| compound | space group | case | functional | remark | highest phonon wavenumber at q = 0 (without LO–TO splitting) [cm-1] |
|---|---|---|---|---|---|
| InTiGa2 | P4/mmm | - | DFT-r2SCAN | without LO-TO splitting | 221 |
| Al1 Na1 S2 | R-3m | with the lattice vectors of AgAlS2 | DFT-PBEsol | without LO-TO splitting | 494 |
| Cl5 F3 Pd2 | Cm | -2.4% isotropic strain within the (001) plane | DFT-PBEsol | without LO-TO splitting | 611 |
| C1 Cu1 Ir1 Sr2 | P4/mmm | - | MACE-MPA-0 (machine-learned potential) | without LO-TO splitting | 656 |